When Na₂Ni₂NpSe₄ (space group P1̄) is calculated with r2SCAN, the hole effective mass mh* at 2° to the [11̄0] axis is 1.4 m_e, the hole effective mass mh* at 34° to the [101̄] axis is 3.3 m_e and the mh at 20° to the (001) plane normal is 8.0 m_e.

We ran r2SCAN+U on Co₂O₈Te₃ (space group C2/c) and found that its effective mass of electrons at an angle of 5° to the crystallographic a axis is 1.7 m_e, its electron effective mass along the b axis is 2.4 m_e and its electron effective mass at 5° from the normal to the ab plane is 7.4 m_e.

When C₈H₁₄CaCl₂N₆O₄ (space group P1̄) is calculated with r2SCAN+rVV10, the energy offset between the first and second valence bands is 0.00 eV.

When C₁₀H₉Cl₂NO₃ (space group P1̄) is calculated with r2SCAN + spin-orbit coupling, the r2SCAN band gap with spin-orbit coupling is 4.03 eV.

We ran r2SCAN on Co₂Ge₂Sc (space group I4/mmm) and found that its elastic tensor component C11 is 200 GPa, its elastic tensor component C12 is 74.4 GPa, its elastic tensor component C13 is 75.8 GPa, its elastic tensor component C33 is 237 GPa, its elastic tensor component C44 is 75.5 GPa and its elastic tensor component C66 is 94.7 GPa.

We ran r2SCAN+rVV10 on Ce₂NaSe₆Tl₃ (space group C2/m) and found that its energy offset between the first and second valence bands is 0.40 eV.

When Pb₄S₅Sr (space group Immm) is calculated with r2SCAN + spin-orbit coupling, the r2SCAN band gap with spin-orbit coupling is 0.66 eV.

We ran r2SCAN+U on Zn2NiAsO6 (space group C2/c) and found that its magnetization M is 0.00 μB/atom.

We ran r2SCAN on CaCrMnP2 (space group I-4m2) and found that its magnetization M is 0.00 μB/atom.

We ran r2SCAN+U+rVV10 on Cl₉Hg₂NiRb₃ (space group P3̄m1) and found that its number of electrons in occupied 4p states per Rb atom is 6.0, its centroid of the occupied Rb 4p PDOS (E_VBM = 0) is -9.27 eV, its number of electrons in occupied 5d states per Hg atom is 10, its centroid of the occupied Hg 5d PDOS (E_VBM = 0) is -5.77 eV, its number of electrons in occupied 3d states per Ni atom is 8.3 and its centroid of the occupied Ni 3d PDOS (E_VBM = 0) is -3.45 eV.

We ran r2SCAN+rVV10 on C₂H₇N₉O₃ (space group P1̄) and found that its V/N is 8.7 Å3/atom.

When K₃LiPu₂S₆ (space group C2/m) is calculated with r2SCAN+rVV10, the average volume of potassium atoms by Bader partitioning is 20.8 Å^3, the average volume of lithium atoms by Bader partitioning is 4.3 Å^3, the average volume of plutonium atoms by Bader partitioning is 18.8 Å^3 and the average volume of sulfur atoms by Bader partitioning is 33.2 Å^3.

When the 193Ir Mössbauer effect in Ir₃Rh₃Ta₂ (space group Pmmm) is calculated with r2SCAN, the mean isomer shift δ with respect to metallic iridium is 0.75 mm/s.

We ran r2SCAN on GaHfSc₂ (space group P4/mmm) and found that its average volume of scandium atoms by Bader partitioning is 13.1 Å^3, its average volume of hafnium atoms by Bader partitioning is 31.2 Å^3 and its average volume of gallium atoms by Bader partitioning is 26.6 Å^3.

When Cd₂Er (space group P6/mmm) is calculated with r2SCAN, the ωp is 5.66 eV, the Fermi velocity vF (rms) is 6.84 ×10⁵ m/s, the ρ·λ is 11.3 ×10⁻¹⁶ Ω m², the smallest principal plasma frequency is 5.04 eV, the Drude plasma energy (maximum over directions) is 6.73 eV and the product of resistivity and electron mean free path along the most favourable axis is 7.84 ×10⁻¹⁶ Ω m².

We ran r2SCAN+rVV10 on Br₈CsGa₂Tl (space group R3̄) and found that its effective mass of electrons in the (001) plane is 0.48 m_e and its electron effective mass along [001] is 0.80 m_e.

When NiTeO2 (space group R-3m) is calculated with r2SCAN+U, the NN Te–O separation is 2.06 Å and the NN Ni–O separation is 2.10 Å.

When Ca2PuO5 (space group C2/c) is calculated with r2SCAN+U, the number of electrons in occupied 6d states per Pu atom is 1.6, the centroid of the occupied Pu 6d PDOS (E_VBM = 0) is -3.42 eV, the number of electrons in occupied 5f states per Pu atom is 4.7, the centroid of the occupied Pu 5f PDOS (E_VBM = 0) is -1.89 eV, the number of electrons in occupied 2p states per O atom is 4.8 and the centroid of the occupied O 2p PDOS (E_VBM = 0) is -2.34 eV.

We ran r2SCAN+U on KMnNaO₂ (space group Cccm) and found that its maximum spin moment within an atomic sphere is 3.92 Bohr magnetons and its energy difference E_non-AM − EAM between the most stable non-altermagnetic and altermagnetic orders is -73 meV per magnetic atom.

When RbEu2F8 (space group C2/m) is calculated with HSE06, the theoretical Eg is 0.00 eV.

We ran r2SCAN on Y3GaS2 (space group Immm) and found that its NN Y–S separation is 2.78 Å and its NN Y–Ga separation is 2.84 Å.

When Eu2MnH6 (space group Fm-3m) is calculated with r2SCAN, the NN Mn–H separation is 1.67 Å and the NN Eu–H separation is 2.58 Å.

When Cl₆KNpTl (space group P3̄1c) is calculated with HSE06, the theoretical Eg is 3.14 eV.

When Br₁₂Pu₇Se (space group R3̄) is calculated with r2SCAN+U, the theoretical total gap width in the non-metallic spin channel is 4.75 eV.